DFT results

PbAlI5 (P4/n) by r2SCAN+rVV10 => density 4.91 g/cm³, energy above competing phases 28 meV/atom, cohesive energy 2.73 eV/atom
Li2Cd3PbBi4 (No. 123) by r²SCAN => density 8.70 g/cm³, energy above competing phases 171 meV/atom, cohesive energy 1.87 eV/atom, states at Fermi level 0.40 per eV per atom
TcSi2 (I4/mmm) by GGA-PBE => density 6.48 g/cm³, energy above competing phases 134 meV/atom, cohesive energy 5.72 eV/atom, states at Fermi level 0.51 per eV per atom
Ta2PdGe2 (No. 139) by r²SCAN => density 11.79 g/cm³, cohesive energy 5.34 eV/atom, states at Fermi level 0.926 per eV per atom
RbBeBr3 (No. 71) by r2SCAN+rVV10 => density 3.71 g/cm³, energy above competing phases 6 meV/atom, cohesive energy 3.36 eV/atom
CuPSe (No. 36) by r²SCAN => density 4.98 g/cm³, cohesive energy 3.44 eV/atom
Ag2HgAl2Se5 (No. 5) by r²SCAN => density 5.63 g/cm³, cohesive energy 3.23 eV/atom
YRuOsSb (No. 129) by r2SCAN+rVV10 => density 11.89 g/cm³, energy above competing phases 494 meV/atom, cohesive energy 5.77 eV/atom, states at Fermi level 0.02 per eV per atom
TlSe-type TlInS2 (I4/mcm) by r2SCAN+rVV10 => density 6.29 g/cm³, energy above competing phases 31 meV/atom, cohesive energy 3.47 eV/atom
MgPH (No. 5) by r2SCAN+rVV10 => density 1.82 g/cm³, energy above competing phases 29 meV/atom, cohesive energy 3.02 eV/atom
Pd2GaSb (No. 31) by r²SCAN => density 8.96 g/cm³, energy above competing phases 220 meV/atom, cohesive energy 3.72 eV/atom, states at Fermi level 0.41 per eV per atom
RbTaCl6 (C2/c) by r2SCAN+rVV10 => density 3.73 g/cm³, energy above competing phases -82 meV/atom, cohesive energy 4.02 eV/atom
BaAu (No. 63) by r²SCAN => density 8.23 g/cm³, energy above competing phases -28 meV/atom, cohesive energy 3.52 eV/atom, states at Fermi level 0.74 per eV per atom
CsSbS2 (No. 15) by r2SCAN+rVV10 => density 3.73 g/cm³, energy above competing phases 27 meV/atom, cohesive energy 3.30 eV/atom
Pb2Pt3O8 (No. 12) by r²SCAN => density 9.76 g/cm³, cohesive energy 4.33 eV/atom
Ba2RhSbO6 (No. 225) by r²SCAN => density 7.36 g/cm³, energy above competing phases 30 meV/atom, cohesive energy 4.99 eV/atom, states at Fermi level 0.19 per eV per atom
CsInSi2S6 (I4/mcm) by r2SCAN+rVV10 => density 2.62 g/cm³, energy above competing phases 405 meV/atom, cohesive energy 3.71 eV/atom
PbF3 (R-3) by GGA-PBEsol => density 5.14 g/cm³
GaSiTe (No. 166) by r2SCAN+rVV10 => density 4.69 g/cm³, energy above competing phases 25 meV/atom, cohesive energy 3.70 eV/atom
Li2PdH3 (No. 71) by r²SCAN => density 3.74 g/cm³, cohesive energy 2.78 eV/atom, states at Fermi level 0.12 per eV per atom
K2PtTe (No. 63) by r2SCAN+rVV10 => density 5.61 g/cm³, energy above competing phases 170 meV/atom, cohesive energy 3.35 eV/atom
Ti(SeO3)(SeO4) (No. 143) by r2SCAN+rVV10 => density 3.70 g/cm³, energy above competing phases 21 meV/atom, cohesive energy 4.52 eV/atom
LiMgIn (No. 107) by GGA-PBEsol => density 4.00 g/cm³, states at Fermi level 0.29 per eV per atom
TaSiAs (No. 129) by rev-vdW-DF2 => density 9.72 g/cm³, energy above competing phases -44 meV/atom, states at Fermi level 0.26 per eV per atom
Th2N2S (P-3m1) by r²SCAN => density 8.96 g/cm³, energy above competing phases -294 meV/atom, cohesive energy 7.16 eV/atom; vs observed: density 9.04 g/cm³ (Ce2O2S type, X-ray density, X-ray diffraction)
Ru4CuGa3 (No. 229) by GGA-PBE => density 10.30 g/cm³, energy above competing phases 97 meV/atom, cohesive energy 4.92 eV/atom, states at Fermi level 0.99 per eV per atom
Ba2TaSbO6 (No. 225) by r2SCAN+rVV10 => density 7.31 g/cm³, energy above competing phases 119 meV/atom, cohesive energy 6.05 eV/atom
AcNiSi3 (No. 107) by GGA-PBEsol => density 7.03 g/cm³, states at Fermi level 0.23 per eV per atom
BaCa3Ti4O12 (Pm) by r2SCAN+rVV10 => density 4.60 g/cm³, cohesive energy 6.61 eV/atom
Sr3Ge2O4Te3 (No. 160) by r2SCAN+rVV10 => density 5.15 g/cm³, energy above competing phases -13 meV/atom, cohesive energy 4.75 eV/atom
Na3LuF6 (No. 146) by r2SCAN+rVV10 => density 4.29 g/cm³, energy above competing phases 54 meV/atom, cohesive energy 4.87 eV/atom
NbSe2I2 (No. 12) by r2SCAN+rVV10 => density 4.24 g/cm³, energy above competing phases 116 meV/atom, cohesive energy 3.58 eV/atom